Simulation summary

Crystal, Theory, Remark, Energy change on segregation from the lowest-energy site in bulk Rh (negative if energetically favourable) [eV]
diffusion of Br along the Σ11 (113)[11̄0] symmetric tilt GB in fcc Rh, RPBE, the same calculation in r2SCAN missed its lab check, -0.66